Calculated properties

DFT-PBEsol gives AlNOZn (Pca2₁, No. 29) an average volume per atom of 11 Å^3/atom. DFT (r2SCAN) predicts that a Hf-for-Ca substitution (HfCa) in Au₂CaMg₂ (I4/mmm, No. 139) (1 out of 5) has a cell parameter a of 4.132 Å, a lattice constant c of 12.61 Å, a mean distance between the dopant and its 8 nearest neighbours of 3.017 Å and a relative variation of the volume per atom of -3.132 %. ωB97X predicts that a Co-for-Al substitution (CoAl) in AgAlCdTe₃ (Cm, No. 8) (1 out of 6) has a maximum site-projected spin moment of 2.468 μ_B. DFT (r2SCAN) gives a Fe-for-Mn substitution (FeMn) in Hg₃MnSe₄ (P4̄3m, No. 215) (1 out of 4) an electronic DOS in a window of about ±0.4 eV centered on the Fermi energy of 0.110 states/eV per atom, a spin polarization P close to the Fermi level of -78.63 %, a total spin magnetic moment of the cell of 19.03 μ_B and a maximum site-projected spin moment of 4.373 μ_B. hybrid DFT (HSE06) gives As₄Rh₆Sc (P6̄m2, No. 187) an electronic DOS in a window of about ±0.4 eV centered on the Fermi energy of 0.388 states/eV per atom. DD-RSH-CAM gives ordered ZnSn₀.₅Si₀.₅As₂ (I4̄, No. 82) a computed largest energy gap near the Fermi level of 1.266 eV and a computed highest occupied to lowest unoccupied eigenvalue gap of 1.266 eV. hybrid DFT (HSE06) predicts that a (1 1 0)-oriented CaGe₂Zn₃ surface (C2/m, No. 12) (film 7.8 angstroms in thickness) (remark: doubtful: it includes the strain energy of another functional's geometry) has a surface energy γ of 0.7 J m⁻². PET-MAD-S 1.6+D3(BJ) (machine-learned potential) predicts that a sheet of BiSb₅SeTe₈ (Cm, No. 8) (thickness 1 layer) has an E_form of -0.1 eV/atom. SCAN predicts that Al₂Nb₂TaW₃ (C2, No. 5) has an electronic DOS in a window of about ±0.4 eV centered on the Fermi energy of 0.896 states/eV per atom. hybrid DFT (HSE06) gives a Sn-for-As substitution (SnAs) (site 1 of 5) in ordered Ga₀.₆Al₀.₄As (Cm, No. 8) (1 out of 15) a computed largest energy gap near the Fermi level of 0.946 eV and a computed highest occupied to lowest unoccupied eigenvalue gap of 0.000 eV. When Ga0.6Al0.4As (alloy, F-43m) is measured, the band gap is 1.92 eV (film, 296 K, band-edge photoluminescence peak energy, composition by AES). DSH gives a neutral O interstitial (Oᵢ) in Se₂TeZn₃ (P3m1, No. 156) (periodic cell with 48 atoms) a computed largest energy gap near the Fermi level of 2.005 eV and a computed highest occupied to lowest unoccupied eigenvalue gap of 2.005 eV. rev-vdW-DF2 predicts that a neutral vacant Sc site (VSc) (next to 2 Ge, 10 Sc and 3 Te) in Ge₃Sc₁₀Te₃ (P6̄2m, No. 189) (periodic cell with 32 atoms) has an electronic DOS in a window of about ±0.4 eV centered on the Fermi energy of 0.899 states/eV per atom.